{"formula": "bare Mo(110) surface", "case": "surface Mo atom (bonded to H and 10 Mo, and to 2 C and Ru of the adsorbate; 0.1 Å above the adsorbate-free surface's top heavy atom) beside intact adsorbed (benzene)(1,3-cyclohexadiene)ruthenium, θ = 0.89 nm⁻²", "xc": "r2SCAN+rVV10", "remark": "partly dissociated, with a bond stretched by over 18%", "bond length Mo-H [Å]": 2.02, "shortest bond length Mo-Mo [Å]": 2.67, "longest bond length Mo-Mo [Å]": 3.35, "shortest bond length Mo-C (to the adsorbate) [Å]": 2.29, "longest bond length Mo-C (to the adsorbate) [Å]": 2.33, "bond length Mo-Ru (to the adsorbate) [Å]": 2.87}